Computed values

| Formula | System | Method | Interatomic distance r(Ta–Si) to the 3rd through 4th closest Si atoms [angstrom] | Spring constant for stretching between tantalum and the 3rd to 4th closest silicon atoms [eV/Å²] |
|---|---|---|---|---|
| beta-silicon carbide | tantalum interstitial defect, net charge +3 e | r2SCAN | 2.49 | 9.9 |